First-principles data

clean Mo(110), one impact of a neutral 50 eV Ar atom, 0° incidence, aimed 0.1 Å from the midpoint of the widest opening between the uppermost atoms, line of flight 1.56 Å from a top-layer Mo atom and 1.72 Å from a second top-layer Mo atom, T$_{slab}$ = 0 K, at the force maximum on the projectile by r2SCAN (remark: not checked against measurements; one trajectory, not a mean) -> potential energy with respect to the substrate at rest and the projectile at infinite separation 28.39 eV
reaction 9 Cu(acac)2(g) + 18 [Al(CH3)2Cl]2(g) → Cu9Al4(s) + 18 Al(acac)Cl2(g) + 14 Al(CH3)3(g) + 30 CH3(g), acac: acetylacetonate by RPBE//rev-vdW-DF2 (remark: this method missed its lab check, putting depositions too far uphill) -> ΔE$_{el}$ for the reaction 25.31 eV, reaction free energy ΔG(T = 200 °C, p$_i$ = 1 bar for each gas) -2.80 eV, reaction free energy ΔG(T = 300 °C, p$_i$ = 1 bar for each gas) -7.90 eV, reaction free energy ΔG(T = 400 °C, p$_i$ = 1 bar for each gas) -12.91 eV